DFT results

Formula & Space group & Theory & Remark & Result \\
\hline
PbCdSn2Se4 & Pmmm & MACE-MPA-0 (machine-learned potential) & - & Voigt–Reuss–Hill shear modulus 18.26 GPa; VRH Young's modulus 48.52 GPa; Voigt-Reuss-Hill Poisson ratio ν_VRH 0.329; aggregate compressional wave velocity VP 3.277 km/s; transverse sound velocity vt of the polycrystalline aggregate 1.656 km/s; Debye temperature from elastic wave velocities 183.8 K \\
ordered OsSi0.75Ge0.25 & R3 & PET-OMAD-S (machine-learned potential) & - & Voigt–Reuss–Hill shear modulus 59.80 GPa; VRH Young's modulus 162.4 GPa; elastic constant C11 333.2 GPa; elastic constant C12 143.1 GPa; elastic constant C13 105.1 GPa; elastic constant C33 343.1 GPa \\
Li2CdI4 & C2/m & PET-OMat-S (machine-learned potential) & - & Voigt–Reuss–Hill shear modulus 5.08 GPa; VRH Young's modulus 13.33 GPa; Voigt-Reuss-Hill Poisson ratio ν_VRH 0.312; aggregate compressional wave velocity VP 2.100 km/s; transverse sound velocity vt of the polycrystalline aggregate 1.098 km/s; Debye temperature from elastic wave velocities 111.1 K \\
BaAs2 & C2/c & PET-MAD-S 1.6 (machine-learned potential) & doubtful: it relaxed to a cell whose proportions differ from the given one's by over 8% & Voigt–Reuss–Hill shear modulus 14.16 GPa; VRH Young's modulus 37.75 GPa; Voigt-Reuss-Hill Poisson ratio ν_VRH 0.333; aggregate compressional wave velocity VP 3.209 km/s; transverse sound velocity vt of the polycrystalline aggregate 1.606 km/s; Debye temperature from elastic wave velocities 174.7 K \\
NaAuSe2 & C2/m & PET-OMAD-S (machine-learned potential) & - & Voigt–Reuss–Hill shear modulus 10.98 GPa; VRH Young's modulus 29.28 GPa; Voigt-Reuss-Hill Poisson ratio ν_VRH 0.334; aggregate compressional wave velocity VP 2.681 km/s; transverse sound velocity vt of the polycrystalline aggregate 1.338 km/s; Debye temperature from elastic wave velocities 151.7 K \\
ordered Hg0.5Zn0.5Se & I-42d & Stillinger-Weber (force field) & - & Voigt–Reuss–Hill shear modulus 22.60 GPa; VRH Young's modulus 60.07 GPa; elastic constant C11 81.22 GPa; elastic constant C12 43.32 GPa; elastic constant C13 48.24 GPa; elastic constant C33 84.99 GPa \\
LiTaO2 & P63/mmc & MACE-MPA-0 (machine-learned potential) & - & Voigt–Reuss–Hill shear modulus 97.42 GPa; VRH Young's modulus 245.9 GPa; elastic constant C11 338.3 GPa; elastic constant C12 130.0 GPa; elastic constant C13 65.04 GPa; elastic constant C33 356.1 GPa \\
YScIn2N4 & Pmm2 & PET-OMat-S+D3(BJ) (machine-learned potential) & - & Voigt–Reuss–Hill shear modulus 96.78 GPa; VRH Young's modulus 244.0 GPa; Voigt-Reuss-Hill Poisson ratio ν_VRH 0.261; aggregate compressional wave velocity VP 6.621 km/s; transverse sound velocity vt of the polycrystalline aggregate 3.767 km/s; Debye temperature from elastic wave velocities 533.4 K \\